DFT results

- YSc3O6 in Ia-3, magnesium dopant on an yttrium site: HSE06 (remark: further charges may be stable) transition level above valence band (+2/+1) 0.38 eV, transition level below conduction band (+2/+1) 5.05 eV, transition level above valence band (+1/-1) 0.74 eV, transition level below conduction band (+1/-1) 4.69 eV
- Ca5ZnO6 in C2/m, hydrogen in an interstitial position: DD-RSH-CAM transition level above valence band (+1/-1) 4.90 eV, transition level below conduction band (+1/-1) 1.66 eV
- RbTiO(PO4) in Pna21, tantalum dopant on a titanium site, site 4a at 0.13 0.5 0.57: r²SCAN with HSE06 band edges (remark: further charges may be stable; Its formation energy is below zero at every Fermi level, so either the crystal takes up this defect in bulk, or a competing phase that would limit it isn't listed) transition level above valence band (+1/0) 3.63 eV, transition level below conduction band (+1/0) 1.16 eV
- h-BN in P63/mmc, Al on B's site next to Al on B's site: r2SCAN (remark: Al_B–Al_B(0) has rearranged away from the named sites) transition level above valence band (+1/0) -0.03 eV